Calculated properties

1. NaLiVBr6 in C2: r2SCAN+U+rVV10 magnetisation μ0M 0.049 T